one Y atom on a perfect, vacancy-free 1T-PtSe₂ ML sheet (freestanding) was studied in RPBE on r2SCAN+rVV10 geometries (remark: not checked against measurements; may not be converged; a trap on the path costs more to leave), where its cross-layer diffusion barrier starting at the landing site equals 0.37 eV.
interstitial H in amorphous In-Zn oxide (In:Zn = 1:5) (150-atom sample no. 2) was studied in r²SCAN (remark: a learned potential made the glass; the activation energy is too high, to judge by measurements), where its minimax barrier for long-range diffusion starting at the lowest-energy site, charge state +1 equals 1.25 eV.